Cs8Mg3Hg(SeO4)8·24H2O [P-1] / HSE06 / computed electronic band gap Eg with SOC included: 5.45 eV
monoclinic hafnium tetrafluoride, (110) surface plane / r2SCAN / adsorption energy of NH3 calculated with this run's functional: -1.58 eV
Y16FeW7O48 [P1] / r²SCAN0 (remark: the magnetic order is undecided) / site magnetic moment (max.): 2.62 μ_B / magnetisation μ0M: 0.05 T
Ba3Sc2MoO9 [P-3m1] / r2SCAN / crystallographic density Dx: 5.88 g/cm3 / formation energy ΔEcp relative to the most competing phases: -59 meV per atom / atomization energy per atom: 6.27 eV/atom